Q: What does r2SCAN give for Ge replacing Si (site 4 of 4) in IrPdPt₂Si₄ (Pm) (25% Ge doping)?
A: The lattice parameter a is 5.566 Å, the unit-cell parameter b is 3.585 Å, the unit-cell parameter c is 6.065 Å, the mean dopant-site bond length (CN = 8) is 2.632 Å and the relative change in mean atomic volume is 2.348 %.

Task: estimate the r2SCAN result for F replacing Cl in potassium hexachloromanganate(IV) (Fm3̄m) (sublattice concentration 1/24).
Answer: net spin magnetic moment per cell 12 Bohr magnetons

Q: What does SCAN+rVV10 give for Ge replacing P in InKP₂S₇ (C2) (sublattice concentration 1/6) (remark: doubtful: it includes the strain energy of another functional's geometry)?
A: The ΔE_sub is 1.19 eV.

Task: estimate the HISS result for magnesium orthovanadate (R3̄m).
Answer: C44 75.45 GPa, Poisson's ratio (Hill) 0.260, vL (polycrystal) 7.992 km s⁻¹, transverse acoustic velocity vT in polycrystalline form 4.551 km s⁻¹ and Debye temperature (elastic) 681.0 K

Task: estimate the MACE-MPA-0 (machine-learned potential) result for CrWOs6 (P-3m1).
Answer: shear modulus (VRH average) 216.7 GPa, Young's modulus E in the Hill approximation 547.7 GPa, C11 675.5 GPa, C12 203.6 GPa, C13 238.0 GPa and C33 775.2 GPa

Task: estimate the BEEF-vdW result for CaIr₂Zr₂ (Fmmm).
Answer: V/N 22.9 Å^3/atom

Task: estimate the HSE06 result for substitutional In in hcp silver (P6₃/mmc) (sublattice concentration 1/36) (remark: doubtful).
Answer: density of states within about 0.4 eV of the Fermi energy 0.201 states/eV per atom

Task: estimate the PBEsol result for a neutral vacant Cu site (site 1 of 7) in Cu₁₄GeZn (Amm2) (48-atom supercell).
Answer: density of states within about 0.4 eV of the Fermi energy 0.316 states/eV per atom

Task: estimate the optB88-vdW result for AlC₂Nb₄ (Cmcm).
Answer: density of states within about 0.4 eV of the Fermi energy 0.434 states/eV per atom

Q: What does PBEsol give for the BeCu₂I₄ (101) surface (I4̄2m) (10.5-Å-thick slab)?
A: The IP is 5.27 eV.

Task: estimate the PBEsol+SOC result for the In₂Pd₄Ti₃ (101̄0) surface (P3̄m1) (7.7-Å-thick slab) (remark: doubtful: it includes the strain energy of another functional's geometry).
Answer: specific surface energy 1.65 J m-2

Q: What does HSE06 give for a (10-10) film of Ti2Rh3Cu (about 7 Å thick ({211} on the underlying cubic axes), with Mn for the outermost Cu)?
A: The density of states within about 0.2 eV of the Fermi energy is 0.411 states/eV per atom, the spin polarisation in the vicinity of the Fermi level is 8.45 % and the largest single-site spin moment (m_max) is 4.422 Bohr magnetons.